First-principles data

* IrKIO6 (space group P312): r2SCAN meta-GGA electron density of states mass 8.6 m_e, effective density of conduction states at 300 K 6.4e+20 per cm³, distance to the next conduction band of its spin 1.51 eV, distance to the conduction bottom of the other spin 1.37 eV, hole mass 3.3 m_e, hole density of states mass 2.3 m_e